DFT results

| Formula | Symmetry | System | Theory | Remark | Result |
|---|---|---|---|---|---|
| Ru (0001), bare | - | reaction AlMe2(OiPr) → AlMe(OiPr)* + Me* (AlMe2(OiPr) = isopropoxodimethylaluminium) at a full inhibitor layer of bis(dimethylamino)dimethylsilane (bound by SiMe2(NMe2)2 → SiC6H17N2* + ½ H2; 1.9 per nm²), cell footprint 1.57 nm² | optB88-vdW//r2SCAN+rVV10 | not checked against measurements; the inhibitors move aside, over an unknown barrier | ΔE, separated reactants → adsorbed products -0.94 eV |
| WO3(001) (monoclinic, clean surface) | - | ordered monolayer of the alcohol C4H10O (R-OH → RO* + H*, R = butyl, H* on a surface anion), areal density 1.84 nm⁻², 1-molecule supercell | rev-vdW-DF2 | this kind of calculation missed its lab check; such changes were mostly too negative; protons moved, so the layer isn't quite the equation's product | coating-induced vacuum level shift without band bending -1.28 eV |
| cobalt disilicide (CoSi2) | #225 | random distribution of cobalt vacancies, 12.1 defects per 100 lattice sites, i.e. 36% of the Co sublattice, static lattice, directionally averaged | r2SCAN + Kubo-Greenwood on PBEsol geometries | not checked against measurements | ρ0 104 uOhm cm; residual resistivity per unit defect concentration 8.6 μΩ cm per % of sites |
| TiO2(001) (anatase, hydroxylated, terminal OH at 4.7 nm⁻²) | - | O atom (in C9H21O6Ti; bonded to 2 O) of the adsorbed product of the step O-Ti(OiPr)3* + O3 → O-Ti(OiPr)2(OCMe2-OOOH)* (earlier: Ti(OiPr)4 binds at O-H and loses OiPr as iPrOH), adsorbate coverage of 0.78 per nm² | HSE06 ΔSCF on r2SCAN+rVV10 geometries | its lab check passed, but had no case like this; the real surface's full reconstruction is left out; the product may have lower forms; less sure, as electrons probably drifted into a level that the hole pulls down | oxygen 1s ionisation energy referred to the adsorbate-free surface's vacuum level after calibration against a single measured line 539.98 eV; ΔEB(O 1s) relative to the substrate line 4.22 eV |
| amorphous multicomponent oxide with In, Ga and Zn cations in a mole ratio of 1:4:1 | - | O atom (bonded to 2 Ga and 1 Zn; 3.13 Å from the defect) at an O vacancy holding one H (charge +1; as H on metal; the missing O was bonded to 1 In and 2 Ga; nearest metals Ga at 1.7 Å, Ga at 1.9 Å, In at 2.2 Å, Ga at 3.4 Å and In at 3.4 Å) | DFT-r2SCAN | such values missed their lab check; a learned potential made the glass; the sign means little, as η is near 1 | C_Q (e²qQ/h) of ¹⁷O -3.84 MHz; asymmetry parameter of the nuclear quadrupole interaction 0.98 |
| a-In-Ga-Zn-O (In:Ga:Zn = 5:1:6) containing an F_i defect | - | average over sites, Fermi energy at the conduction band bottom, with respect to ½F2 | DFT-r2SCAN | a learned potential made the glass; not checked against measurements | E_form, charge state -1 -2.98 eV |
| rearranged OH-terminated amorphous InGaZnO4 with 6.9 OH/nm² replaced by Br | - | simulation cell with a 1.16 nm² cross-section parallel to the surface | r2SCAN+rVV10 | a rebuilt layer, which a real surface needn't reach; from a provisional projection; one patch of a glass that a learned potential made | mean Br-Zn ICOHP (added Br bonded to 1 Ga and 1 Zn) -1.45 eV; mean Br-Zn bond order ICOBI (added Br bonded to 1 Ga and 1 Zn) 0.25; mean Br-Ga ICOHP (added Br bonded to 1 Ga and 1 Zn) -4.69 eV; mean Br-Ga bond order ICOBI (added Br bonded to 1 Ga and 1 Zn) 0.65 |
| OH-terminated SiO2(101) (α-cristobalite, single silanols, 4.9 OH nm⁻²) | - | etch step (*O)3Si(CF3) + HF(g) + H2O(g) → (*O)2SiF(CF3) + *OH + H2O(g) (HF breaking the Si-O back bond, with H2O as the proton's relay), computational cell spanning 1.63 nm² in the surface plane | r2SCAN+rVV10 | this method missed its lab check on barriers; a better way to the gas may need less; a lower path may exist; the saddle may be that of another motion | effective barrier (largest energy rise from an earlier to a later state along the pathway, including desorption) 2.19 eV |
| Ta(CH3C(CH2)(CH3)N) adsorbed on Al-terminated Al3Ta(110) | - | - | RPBE//rev-vdW-DF2 | the same calculation in rev-vdW-DF2 missed its lab check | formation energy relative to Ta(s), CH4(g), NH3(g) and H2(g) 4.92 eV |
| fluorine substituted on the oxygen site at the 180° domain wall on (010) in ferroelectric Pca2_1 HfO2 | - | tetragonal order parameter reversed, polar layers unshifted, local Pbca symmetry, defect charge +1, position (0.25, 0.25, 0.25) in the nonpolar reference cell, O site with CN = 4, one defect per 53 Å² of DW | r2SCAN on r2SCAN+rVV10 geometries | not checked against measurements; uncorrected for its images' field, which can attract the wall | binding energy between defect and domain wall, Eb > 0 for attraction 0.000 eV; abs(ΔE) between the two domains 0.001 eV |
| SiO2/Si0.75Ge0.25(001) stack with the Si0.75Ge0.25 coherently strained to silicon | - | O atom (bonded to 1 H at 0.97 Å and 2 Si at 1.73 to 1.89 Å; bonded to the added H; 0.9 Å into the amorphous SiO2 from the interface) at interstitial H (charge +1; 1.4 Å into the amorphous SiO2 from the interface) in a stack | HSE06 ΔSCF | atoms' shifts narrowly missed their lab check; one small model of the interface; the alloy is an ordered stand-in | O 1s BE shift vs. the same atom without the defect 3.54 eV |
| alpha-SnO | P4/nmm | interstitial Ag | DD-RSH-CAM | - | closest silver–tin distance, charge state +1 2.57 Å |
| oxygen vacancy (V_O) in amorphous indium gallium zinc oxide with In:Ga:Zn = 3:1:1 | - | 168-atom supercell, sample 7 | HSE06 + transition-state theory with r2SCAN prefactors | a learned potential made the glass; not checked against measurements; the highest saddle's energy is only estimated; corrected for the glass's own relaxation | Arrhenius Ea of defect diffusivity D, charge +2, 100–400 °C 0.80 eV; log10 of the diffusion pre-exponential factor D0 in cm²/s, charge state +2, 100 to 400 °C -2.0 |
| wurtzite Al0.75Sc0.25N alloyed with In at 12.5% of the cation sites | - | zero stress, one Al30Sc12In6N48 SQS supercell, coherent switching path through the planar layered-hexagonal structure | DFT-r2SCAN | not checked against measurements | barrier height for polarization switching 167.3 meV per formula unit; ΔE between final and initial polarization states, E_final − E_initial, with dopants kept on their original sites 7.4 meV per formula unit; spontaneous polarisation along c, taken as half the switched charge 116.3 μC/cm2 |
| Hf(NEtMe)4 adsorbed on bare monoclinic HfO2(-111) | - | not dissociated, surface concentration 0.76E14 cm-2 | r2SCAN+rVV10 | - | net atoms-in-molecules (Bader) charge on the adsorbate 0.09 e; VL shift upon adsorption -0.63 eV |
| Sc2O3 glass | - | reaction Sc-O + H2O → Sc-OH + H-O of one molecule with one Sc-O bond, at one representative 2.14 Å Sc–O bond, attacked Sc coordinated by 6 O, leaving O by 4 Sc at 97°, 98° and 118° to that bond | r2SCAN on r2SCAN+rVV10 geometries | barely checked against measurements; a learned potential made the glass; other bonds change too; probably about 0.2 eV too low, to judge by coupled cluster on molecules; the search is unsure in glasses with a metal; the attacked bond doesn't fully break | energy of the transition state with respect to the separated reactants (free molecule and glass) 1.85 eV; activation barrier ΔE‡ referenced to the molecule's most stable precursor state at the bond 0.19 eV |
| layered hexagonal (held flat) GaN with Y on 16.7% of the cation sites | - | clamped to the wurtzite phase's (0001) plane at +3% biaxial strain, one quasi-random Ga40Y8N48 cell | HSE06 on r2SCAN+rVV10 geometries | not checked against measurements | energy above the wurtzite film 328.6 meV per formula unit |
| diamond cubic elemental silicon | - | Mg_Si, charge 0, spin 1, about C3v symmetry, nucleus: Si with 4 Si at 2.32 to 2.36 Å, 2.32 Å from the atom with the most spin, mean of 3 alike | DFT-HSE06 | the isotropic part lacks core polarization | weakest principal silicon-29 hyperfine coupling 1.81 MHz; ²⁹Si hyperfine parameter A2 (principal values ordered by magnitude) 3.84 MHz; largest-magnitude principal component of A(²⁹Si) 4.77 MHz |
| BuSH adsorbed on β-Si3N4(0001) with 6.0 NH2 and 6.0 NH per nm² | - | not dissociated, surface concentration 0.67E14 cm-2 | RPBE-D3//r2SCAN+rVV10 | not checked against measurements | adsorption energy (negative if bound) -0.54 eV |
| the reaction WH(Cp)* → WH* + (Cp)* on W(110) | - | - | harmonic transition-state theory on r2SCAN+rVV10//rev-vdW-DF2 | the same calculation in rev-vdW-DF2 missed its lab check on barriers | log10 of the forward rate coefficient in s⁻¹ at 200 °C 5.9; log10 of the forward rate coefficient in s⁻¹ at 300 °C 7.0; log10 of the forward rate coefficient in s⁻¹ at 400 °C 7.8; log10 of the site-normalized backward rate constant in s⁻¹ at unit coverages, 300 °C 10.4 |
| surface-fluorinated bixbyite Y2O3(111) (3.1 F_br/nm²) | - | surface O atom (bonded to 3 Y; 0.5 Å below the surface's top heavy atom; one of 9 alike) | r2SCAN+rVV10 | - | min. O-Y bond distance 2.20 Å; longest O–Y bond 2.22 Å |
| 4H-SiC | P63mc | P on Si's site next to a vacancy of Si, 4H polytype, charge 0, spin 3/2, on the hexagonal site of Si and the quasi-cubic site of Si, about Cs symmetry, nucleus: C with 1 P at 1.75 Å and 2 Si at 1.86 Å, 3.4 Å from the atom with the most spin | r2SCAN on HSE06 geometries | in a test radical the isotropic part was over 25% off the all-electron value | carbon-13 contact hyperfine coupling 48.4 MHz; dipolar ¹³C hyperfine coupling constant T (A∥ = a_iso + 2T) 12.3 MHz |
| the reactant complex of the gas-phase reaction Si(OCH3)3(CH2CH2CH3) + cyclo[OSiH2OSiH2] → Si(OCH3)2(CH2CH2CH3)(OSiH2OSiH2OCH3) | - | singlet; second reactant: a molecular model of a siloxane ring of two Si; surface modeled: silica | PW6B95-D3(BJ)//ωB97X-D3(BJ) | not checked against measurements | enthalpy relative to the separated reactants at 298 K -36.6 kJ/mol |
| hydroxylated α-Al2O3(0001), with 15.3 bridging OH per nm² | - | reaction O-HfCl3* + H2O → O-HfCl2(OH)* + HCl (co-reactant's ligand exchange; following O-H* + HfCl4 → O-HfCl3* + HCl; the grafted Hf is bonded to one O and two OH of the surface), 1.37 nm² cell | transition-state theory on RPBE//r2SCAN+rVV10 | r2SCAN+rVV10 missed its lab check on barriers; the products lie above the transition state | log10 r (r in s⁻¹ per free site), from the gas phase at 1 Torr and 100 °C 0.0; log10 r (r in s⁻¹ per free site), from the gas phase at 1 Torr and 200 °C 0.7; log10 r (r in s⁻¹ per free site), from the gas phase at 1 Torr and 300 °C 1.1; log10 r (r in s⁻¹ per free site), from the gas phase at 1 Torr and 400 °C 1.5; lg(k/s⁻¹), adsorbed state → TS, at 100 °C 6.8; lg(k/s⁻¹), adsorbed state → TS, at 200 °C 8.2 |